| compound | symmetry | system | method | remark | result |
|---|---|---|---|---|---|
| La₂Ir₄CuSi₃ | #115 | neutral Ir-site vacancy (site 2 of 3), 30-atom cell | HSEsol | - | N(E) within ~0.4 eV of EF 0.391 states/eV per atom |
| Sr3Ti2AlO9 | P-3m1 | W substituting for Ti, 1 in 6 | r2SCAN | - | a-axis lattice constant 5.478 Å; length of lattice vector c 6.714 Å; avg. dopant–NN distance (6 neighbors) 1.910 Å; relative change in mean atomic volume 0.294 % |
| Hf2CoNi6 | - | (001) film, about 12 Å thick (on the ordered crystal's own axes), with Ru for the outermost Ni | PBEsol | - | average nearest-neighbor distance ⟨dNN⟩ 2.464 Å; height difference Δz between the highest and lowest atoms 10.28 Å; distance from a substituted site to the nearest host atom in the film 2.514 Å |
| K₃CrH₆ | #225 | (110) surface, 5.9 Å film | r2SCAN+rVV10 | - | largest local spin magnetic moment μ_spin 2.324 Bohr magnetons |
| AuCu₃ | #47 | neutral Cu-site vacancy (next to 2 Au and 10 Cu), 32-atom cell | r2SCAN | - | N(E) within ~0.4 eV of EF 0.285 states/eV per atom |
| Cu₂SiSe₄ | #121 | Br on the Se site, 1 in 20 | r2SCAN | - | substitution energy -0.53 eV |
| Ta₂W | - | thin film exposing the (001) face, about 10 Å thick | HSEsol | - | work function 4.05 eV |
| NbW₄S₁₀ | #8 | two-dimensional structure, 1 layer | rVV10 | - | ΔEf -0.86 eV/atom |
| Ga₄AlN₂As₃ | #160 | (112̄0) surface, 7.3 Å film | LDA | doubtful: it includes the strain energy of another functional's geometry | surface energy per unit area 0.32 J/m^2 |
| Al₃B₄N₇ | #160 | - | PET-OMat-S (machine-learned potential) | - | isotropic shear modulus μ (Hill approximation) 165.9 GPa; Young's modulus (Voigt–Reuss–Hill average) 409.5 GPa; elastic stiffness constant C11 465.9 GPa; elastic stiffness constant C12 161.8 GPa; elastic stiffness constant C13 90.76 GPa; elastic stiffness constant C33 707.6 GPa |
| Rh5Ni | P4/mmm | (110) surface, 3.8 Å film | SevenNet-l3i5 (machine-learned potential) | - | surface energy per unit area 1.46 J/m^2 |
| Ti₄Fe₃RuAl₈ | #215 | - | PBEsol | - | calculated electronic band gap 0.36 eV |
| Ca₃Pd₂ | #127 | (101) surface, 14.5 Å film | HSE06 | doubtful: it includes the strain energy of another functional's geometry | surface energy per unit area 0.83 J/m^2 |
| ScTi₂VO₆ | #146 | - | LDA | - | N(E) within ~0.4 eV of EF 0.459 states/eV per atom; spin polarization ratio near the Fermi energy -16.01 %; largest local spin magnetic moment μ_spin 2.223 Bohr magnetons |
| NbMo4WCN5 | Pm | - | HSE06 | - | volume per atom 10.1 A^3/atom |
| Mg₂Sc₂Ir₄B | #139 | (101) surface, 14.0 Å film | SevenNet-0 (machine-learned potential) | - | surface energy per unit area 1.36 J/m^2 |